Computed values

Formula	System	Method	Remark	C_Q(¹⁷O) [MHz]
a-InGaZnO4 (low density, 5.24 g/cc)	O atom (bonded to 1 In, 1 Ga and 1 Zn at 1.87 to 2.07 Å), no defects, quench #1	LAK on r2SCAN geometries	such values missed their lab check; a learned potential made the glass; the sign means little, as η is near 1	-4.10